According to HSE06 hybrid DFT, Li in an interstitial position next to a Ti substitutional on Hf in m-hafnia (net spin moment: 1 μB for charge +2, 0 μB for charge +1) (remark: the same atoms are lower as another defect; the host also self-traps holes; from an extrapolated curve; such barriers missed their lab check, and real ones can be far lower) has a hole capture barrier from Marcus theory (initial charge state +1) of 0.17 eV.
At the DD-r2SCAN level, vanadium (V, which isn't a vacancy) on Si's site next to a vacancy of Si in 4H-SiC in P63mc (on the hexagonal site of Si and the quasi-cubic site of Si, net spin 1 μB at charge 0 and 2 μB at charge -1) (remark: the same atoms are lower as another defect; the spin is unsure; may be a broken-symmetry spin state; such barriers missed their lab check, and real ones can be far lower) shows a Marcus barrier for conduction-band electron capture by the 0 charge state of 2.00 eV, an E_b,p (classical, CC diagram, q = -1 before capture) of 2.24 eV and a hole capture barrier from Marcus theory (initial charge state -1) of 2.14 eV.
At the DD-r2SCAN level, a missing Hf atom in ordered Hf0.5Zr0.5O2 in Pc (spin state with total moment 0 μB for defect charge -2 and 1 μB for defect charge -3, metastable form of the defect at charge -3) (remark: a lower electronic state was found; one charge is never the lowest (negative U); one vibration describes it poorly; the host also self-traps holes; from an extrapolated curve; such barriers missed their lab check, and real ones can be far lower) shows a hole capture barrier from Marcus theory (initial charge state -3) of 0.16 eV.
At the DD-r2SCAN level, a missing Ga atom next to a Zn substitutional on Ga in α-gallium nitride (spin state with total moment 2 μB for defect charge 0 and 3 μB for defect charge -1, metastable form of the defect at charge 0) (remark: the same atoms are lower as another defect; may be a broken-symmetry spin state; the spin is unsure; the carrier's state changes on the way, so the curve is extrapolated; the carrier changes its orbital on the way; such barriers missed their lab check, and real ones can be far lower) shows a Marcus barrier for conduction-band electron capture by the 0 charge state of 1.47 eV.
At the DD-r2SCAN level, a N substitutional on O in anatase (titanium dioxide) (spin state with total moment 1 μB for defect charge +2 and 0 μB for defect charge +1, metastable form of the defect at charge +2) (remark: one charge is never the lowest (negative U); the host also self-traps holes; such barriers missed their lab check, and real ones can be far lower) shows a hole capture barrier from Marcus theory (initial charge state +1) of 0.32 eV.
According to HSE06 hybrid DFT, Hf on Si's site next to Mg on Si's site in β-Si3N4 in P63/m (net spin 1 μB at charge -1 and 0 μB at charge -2) (remark: such barriers missed their lab check, and real ones can be far lower) has a hole capture barrier from Marcus theory (initial charge state -2) of 0.17 eV.
According to HSE06 hybrid DFT, a Tc substitutional on Zn in wurtzite zinc oxide (net spin moment: 2 μB for charge +3, 1 μB for charge +2) (remark: the spin is unsure; such barriers missed their lab check, and real ones can be far lower) has a Marcus barrier for conduction-band electron capture by the +3 charge state of 0.04 eV, an E_b,p (classical, CC diagram, q = +2 before capture) of 0.08 eV and a hole capture barrier from Marcus theory (initial charge state +2) of 0.06 eV.
At the HISS level, Ga on In's site next to a vacancy of In in bixbyite In2O3 in Ia-3 (on the In site with 6 O neighbours at a mean 2.19 Å and the In site with 6 O neighbours at a mean 2.19 Å, net spin 0 μB at charge -1 and 1 μB at charge -2, in a metastable form at charge -1) (remark: a lower electronic state was found; one charge is never the lowest (negative U); one vibration describes it poorly; the host also self-traps holes; from an extrapolated curve; such barriers missed their lab check, and real ones can be far lower) shows a hole capture barrier from Marcus theory (initial charge state -2) of 0.10 eV.
According to HISS, a Sb substitutional on In in zinc-blende indium phosphide in F-43m (net spin moment: 0 μB for charge +2, 1 μB for charge +1) (remark: such barriers missed their lab check, and real ones can be far lower) has a Marcus barrier for conduction-band electron capture by the +2 charge state of 0.09 eV, an E_b,p (classical, CC diagram, q = +1 before capture) of 0.61 eV and a hole capture barrier from Marcus theory (initial charge state +1) of 0.50 eV.
According to r2SCAN meta-GGA, a Zn substitutional on Y in C-type yttria (Y site with 6 O ligands, mean bond length 2.28 Å, net spin moment 1 μB when the charge is -2 and 0 μB when it is -3) (remark: it has rearranged away from the named sites; one charge is never the lowest (negative U); the host also self-traps holes; such barriers missed their lab check, and real ones can be far lower) has a hole capture barrier from Marcus theory (initial charge state -3) of 1.85 eV.
According to DD-r2SCAN, Se on O's site in monoclinic ZrO2 in P21/c (on the O site with 4 Zr neighbours at a mean 2.21 Å, net spin 0 μB at charge +6 and 1 μB at charge +5, in a metastable form at charge +6) (remark: it has rearranged away from the named sites; one charge is never the lowest (negative U); an unsure charge correction; other motions may carry the capture; the carrier changes its orbital on the way; one vibration describes it poorly; such barriers missed their lab check, and real ones can be far lower) has a Marcus barrier for conduction-band electron capture by the +6 charge state of 0.48 eV.
At the r2SCAN meta-GGA level, W on C's site in C in Fd-3m (net spin 0 μB at charge -2 and 1 μB at charge -3) (remark: an unsure charge correction; one charge would lose its carrier to a band; the carrier changes its orbital on the way; such barriers missed their lab check, and real ones can be far lower) shows a Marcus barrier for conduction-band electron capture by the -2 charge state of 0.33 eV.
According to r2SCAN meta-GGA, O on As's site next to a vacancy of As in zinc-blende GaAs in F-43m (net spin 0 μB at charge +2 and 1 μB at charge +1, in a metastable form at charge +2) (remark: one charge is never the lowest (negative U); one vibration describes it poorly; such barriers missed their lab check, and real ones can be far lower) has a Marcus barrier for conduction-band electron capture by the +2 charge state of 0.08 eV, an E_b,p (classical, CC diagram, q = +1 before capture) of 0.06 eV and a hole capture barrier from Marcus theory (initial charge state +1) of 0.04 eV.
According to HSE06 hybrid DFT, N on S's site in 2H-MoS2 in P63/mmc (net spin 1 μB at charge 0 and 0 μB at charge -1) (remark: such barriers missed their lab check, and real ones can be far lower) has a hole capture barrier from Marcus theory (initial charge state -1) of 0.38 eV.
According to HISS, a missing Si atom next to a Zr substitutional on Si in quartz (silica) in P3221 (net spin moment: 0 μB for charge 0, 1 μB for charge -1) (remark: a lower electronic state was found; the carrier changes its orbital on the way; one vibration describes it poorly; such barriers missed their lab check, and real ones can be far lower) has a Marcus barrier for conduction-band electron capture by the 0 charge state of 0.13 eV, an E_b,p (classical, CC diagram, q = -1 before capture) of 0.00 eV and a hole capture barrier from Marcus theory (initial charge state -1) of 0.10 eV.
According to r2SCAN meta-GGA, a missing S atom in zinc-blende ZnS (net spin moment: 1 μB for charge +1, 0 μB for charge 0) (remark: one charge is never the lowest (negative U); one vibration describes it poorly; from an extrapolated curve; such barriers missed their lab check, and real ones can be far lower) has a Marcus barrier for conduction-band electron capture by the +1 charge state of 0.10 eV and a hole capture barrier from Marcus theory (initial charge state 0) of 0.04 eV.
At the HISS level, a La substitutional on Hf in zircon-type hafnium silicate (net spin moment: 2 μB for charge +1, 1 μB for charge 0) (remark: the carrier changes its orbital on the way; such barriers missed their lab check, and real ones can be far lower) shows a hole capture barrier from Marcus theory (initial charge state 0) of 0.08 eV.
At the DD-r2SCAN level, a missing O atom in α-quartz germania (net spin moment: 0 μB for charge +2, 1 μB for charge +1) (remark: one charge is never the lowest (negative U); one vibration describes it poorly; an unsure charge correction; from an extrapolated curve; such barriers missed their lab check, and real ones can be far lower) shows a Marcus barrier for conduction-band electron capture by the +2 charge state of 0.00 eV and a hole capture barrier from Marcus theory (initial charge state +1) of 0.05 eV.
At the HISS level, a missing Ge atom next to a B substitutional on Ge in zinc-blende Si0.5Ge0.5 (ordered alloy, total magnetic moment 0 μB for q = -1 and 1 μB for q = -2, metastable configuration for q = -1) (remark: the same atoms are lower as another defect; the spin is unsure; the pair isn't bound at some charges; other motions may carry the capture; such barriers missed their lab check, and real ones can be far lower) shows a Marcus barrier for conduction-band electron capture by the -1 charge state of 0.13 eV.
At the HSE06 hybrid DFT level, Li on Ga's site next to interstitial H in β-Ga2O3 in C2/m (on the Ga site with 4 O neighbours at a mean 1.84 Å, net spin 2 μB at charge +1 and 1 μB at charge 0) (remark: the carrier changes its orbital on the way; such barriers missed their lab check, and real ones can be far lower) shows a Marcus barrier for conduction-band electron capture by the +1 charge state of 0.81 eV.
At the DD-r2SCAN level, a missing P atom in zinc-blende gallium phosphide in F-43m (net spin moment: 0 μB for charge -1, 1 μB for charge -2) (remark: one charge is never the lowest (negative U); such barriers missed their lab check, and real ones can be far lower) shows a Marcus barrier for conduction-band electron capture by the -1 charge state of 0.00 eV.
According to HISS, interstitial O in hexagonal La2O3 in P-3m1 (net spin 0 μB at charge 0 and 1 μB at charge -1, in a metastable form at charge 0) (remark: a lower electronic state was found; one charge is never the lowest (negative U); one vibration describes it poorly; the host also self-traps holes; from an extrapolated curve; such barriers missed their lab check, and real ones can be far lower) has a hole capture barrier from Marcus theory (initial charge state -1) of 0.13 eV.
At the HISS level, Ni in an interstitial position next to a substitutional Se impurity in diamond cubic silicon (net spin moment: 0 μB for charge +2, 1 μB for charge +1) (remark: such barriers missed their lab check, and real ones can be far lower) shows a Marcus barrier for conduction-band electron capture by the +2 charge state of 1.55 eV and a hole capture barrier from Marcus theory (initial charge state +1) of 1.86 eV.